{"compound": "a-InGaZnO4 (cooling rate 3 K/ps)", "system": "Zn atom (bonded to 4 O; 3.64 Å from the defect) at an O vacancy (charge 0; the missing O was bonded to 1 In, 1 Ga and 1 Zn; nearest metals In at 1.7 Å, Zn at 2.0 Å, Ga at 2.1 Å, Zn at 2.8 Å and Ga at 3.1 Å)", "method": "HSE06 on r2SCAN geometries", "remark": "such values missed their lab check; a learned potential made the glass; it may ionize in a larger cell; the sign means little, as η is near 1", "C_Q(⁶⁷Zn) [MHz]": -24.1}
{"compound": "amorphous In-Ga-Zn-O (In:Ga:Zn = 3:1:2)", "system": "Zn atom (bonded to 5 O; 3.97 Å from the defect) at interstitial H (charge -1; as H on metal; nearest metals In at 1.7 Å, Ga at 1.9 Å, Zn at 2.9 Å, Ga at 3.0 Å and Ga at 3.2 Å)", "method": "r2SCAN", "remark": "such values missed their lab check; a learned potential made the glass; usually not the lowest form at this charge", "C_Q(⁶⁷Zn) [MHz]": 12.7, "quadrupole asymmetry parameter η": 0.74}
{"compound": "a-GaZnO (Ga:Zn = 1:2)", "system": "Zn atom (bonded to 4 O; 3.26 Å from the defect) at interstitial H (charge +1; as a hydroxyl; nearest metals Zn at 2.5 Å, Zn at 2.5 Å, Zn at 2.5 Å, Zn at 2.9 Å and Ga at 2.9 Å)", "method": "LAK on r2SCAN geometries", "remark": "such values missed their lab check; a learned potential made the glass", "C_Q(⁶⁷Zn) [MHz]": -14.2}
{"compound": "a-InZnO (In:Zn = 1:2)", "system": "Zn atom (bonded to 4 O; 3.77 Å from the defect) at an O vacancy holding one H (charge -1; as H on metal; the missing O was bonded to 1 In and 2 Zn; nearest metals Zn at 1.8 Å, Zn at 2.0 Å, In at 2.2 Å, In at 3.2 Å and Zn at 3.3 Å)", "method": "r2SCAN", "remark": "such values missed their lab check; a learned potential made the glass; it may ionize in a larger cell; metals trap two of the electrons, and in HSE06 such forms are almost never as stable as charge +1", "C_Q(⁶⁷Zn) [MHz]": 18.2, "quadrupole asymmetry parameter η": 0.61}